Computed values

1. HfO$_{2}$($\bar{1}$11) (monoclinic, chlorinated surface, 9.2 Cl/nm²), reaction Hf(NH2)* + Cl* + NH3(g) → Hf(NH2)2* + HCl(g) at a top Hf atom (originally bonded to 4 O and 3 Cl), cell area 1.31 nm²: r2SCAN+rVV10 (remark: not checked against measurements; a state may be metastable; includes the strain of a crowded layer; may include a rearrangement of the surface) ΔE of ligand uptake 0.17 eV
2. fivefold-coordinated site on ScF$_{3}$(100), reaction Sc(SCH3)2* + F* + CH3SH(g) → Sc(SCH3)3* + HF(g) at a top Sc atom (originally bonded to 5 F), cell area 1.62 nm²: HSE06-D3(BJ)//r2SCAN+rVV10 (remark: not checked against measurements; a state may be metastable; includes a rearrangement of the surface) ΔE of ligand uptake 0.87 eV
3. α-AlF$_{3}$(01$\bar{1}$2) with one extra AlF$_{3}$ formula unit, reaction Al(NH2)* + F* + NH3(g) → Al(NH2)2* + HF(g) at the added Al atom (originally bonded to 5 F), cell area 1.92 nm²: r2SCAN+rVV10 (remark: not checked against measurements) ΔE of ligand uptake 0.47 eV
4. SnF$_{4}$(001), reaction Sn(NMe2)3* + F* + Ga(NMe2)3(g) → Sn(NMe2)4* + GaF(NMe2)2(g) at a top Sn atom (originally bonded to 6 F), cell area 1.65 nm²: rev-vdW-DF2//r2SCAN+rVV10 (remark: not checked against measurements; a state may be metastable) ΔE of ligand uptake 0.05 eV